| compound | case | functional | remark | ¹⁷O quadrupole coupling C_Q (eQV_zz/h) [MHz] |
|---|---|---|---|---|
| amorphous InGaZnO4 of low density (4.75 g/cm³) | O atom (bonded to 2 Ga and 1 Zn; 2.68 Å from the defect) at interstitial H (charge -1; as H on metal; nearest metals Ga at 1.7 Å, Zn at 1.8 Å, Ga at 3.1 Å, In at 3.4 Å and In at 3.5 Å) | HSE06 on r²SCAN geometries | such values missed their lab check; a learned potential made the glass; usually not the lowest form at this charge | 2.76 |